{"compound": "(0 1 0)-oriented C4H3KN2O4 surface", "space_group": "#15", "system": "O termination above H, from the bulk band edges", "method": "r²SCAN+rVV10", "valence band maximum below the vacuum level [eV]": 6.0}